Simulation summary

With GGA-PBEsol, we obtain for NbCr2Mn3Ru6 (space group C2/m) a mean distance from Nb to its 8 nearest neighbours of 2.604 Å and a mean distance from Cr to its 8 nearest neighbours of 2.581 Å. Calculations on TiNb2Ni3Cu3Al3 (space group Imm2) with r²SCAN yield a mean distance from Nb to its 8 nearest neighbours of 2.606 Å. Calculations on Nb6W (space group C2/m) with r²SCAN yield a mean distance from Nb to its 8 nearest neighbours of 2.847 Å. Calculations on NbV2W9 (space group Immm) with r²SCAN yield a mean distance from Nb to its 8 nearest neighbours of 2.749 Å. Calculations on WTa5Nb (space group Cm) with r²SCAN yield a mean distance from Nb to its 8 nearest neighbours of 2.848 Å and a mean distance from Ta to its 8 nearest neighbours of 2.851 Å. With r²SCAN, we obtain for Nb4WAl (space group C2/m) a mean distance from Nb to its 8 nearest neighbours of 2.837 Å.